Computed values

According to r2SCAN+rVV10, the reaction O-H* + Fe(acac)3 → O-Fe(acac)2* + Hacac (first ligand exchange) on α-cristobalite SiO2(101) with 4.9 Q3 silanols (single Si-OH) per nm² (lateral cell area of 1.63 nm²) (remark: not checked against measurements) has an adsorption energy prior to reaction, negative for binding of -1.39 eV, a net reaction energy including product desorption, from separated reactants to separated products of -0.53 eV, a reaction energy ΔE, separated reactants → separated products, at the most favorable site found of -0.81 eV, a reaction energy excluding product desorption (separated reactants to adsorbed products) of -1.26 eV and a desorption energy E_des (gaseous product) of 0.73 eV.